Simulation summary

Crystal & Space group & System & Method & Result \\
\hline
InRhIrZr & I-4m2 & neutral missing Ir atom, periodic cell with 32 atoms & r²SCAN+D3(BJ)-ATM+SOC & density of states within about 0.4 eV of the Fermi level 0.343 states/eV per atom \\
RuKO3 & R-3 & - & HSE & density of states within about 0.4 eV of the Fermi level 0.282 states/eV per atom \\
In5Ag & I4/mcm & Pb-on-In substitution (9-fold site), substituted fraction x = 1/20 & r²SCAN & density of states within about 0.4 eV of the Fermi level 0.409 states/eV per atom \\
ZrReS4 & C2/m & - & rVV10 & density of states within about 0.4 eV of the Fermi level 0.450 states/eV per atom; shear modulus (Hill average) 20.92 GPa; Young's modulus (Hill average) 54.20 GPa; Poisson's ratio (Hill average) 0.295 \\
MgAg2Ga5 & Pbam & Zn substituting for Ga (site 2 of 3), 1 in 20 & HSE & density of states within about 0.4 eV of the Fermi level 0.276 states/eV per atom \\
Al6Ru & Cmcm & Mg-on-Ru substitution, substituted fraction x = 1/4 & HSE03+SOC & density of states within about 0.4 eV of the Fermi level 0.335 states/eV per atom \\
WMoCr & P3m1 & - & HLE17 & density of states within about 0.4 eV of the Fermi level 0.697 states/eV per atom \\
D0a Cu3Ti & - & - & GGA-PBEsol & density of states within about 0.4 eV of the Fermi level 0.581 states/eV per atom \\